{"formula": "Pt2 S4 Se1 Te3 Ti2", "case": "2D form", "xc": "WC", "calculated electronic band gap [eV]": 0.00}
{"formula": "chalcopyrite CuAlS2", "sg": "I-42d", "xc": "GLLB-SC", "calculated electronic band gap [eV]": 3.80, "experiment": "band gap 3.49 eV (chalcopyrite)"}
{"formula": "Se2 V1", "sg": "P-3m1", "xc": "rev-vdW-DF2", "remark": "not the ground state", "calculated electronic band gap [eV]": 0.00}
{"formula": "Bi2 Te3", "case": "2D form", "xc": "PBE", "calculated electronic band gap [eV]": 1.04}
{"formula": "Ge1 Ni2 Pd2 Si3", "sg": "Pm", "xc": "PBE", "calculated electronic band gap [eV]": 0.00}
{"formula": "Co1 Ge1 Pd1", "sg": "P4/nmm", "case": "fixed TiPdGe cell", "xc": "WC", "calculated electronic band gap [eV]": 0.00}
{"formula": "H1 Se1 Y1", "sg": "P-6m2", "case": "biaxially strained by +0.5% in the (0001) plane", "xc": "LDA", "calculated electronic band gap [eV]": 1.29}
{"formula": "ordered Sc0.75In0.25N", "sg": "Pm-3m", "case": "fixed Ti3InN4 cell", "xc": "PBEsol", "calculated electronic band gap [eV]": 0.00}